DFT results

compound, symmetry, case, functional, result
Rb2MnO3, "Cmcm, #63", at a temperature of 300 K, r²SCAN+U, lattice thermal conductivity (a) 1.2 W/(m K); lattice thermal conductivity (b) 1.1 W/(m K); lattice thermal conductivity (c) 4.2 W/(m K)
CuHg2BS4, I-4, holes, HSE06 + SOC, Seebeck coefficient at 900 K (doping 1e+18 per cm³) 773 μV/K; Seebeck coefficient at 900 K (doping 1e+19 per cm³) 580 μV/K; Seebeck coefficient at 900 K (doping 1e+20 per cm³) 384 μV/K; Seebeck coefficient at 900 K (doping 1e+21 per cm³) 199 μV/K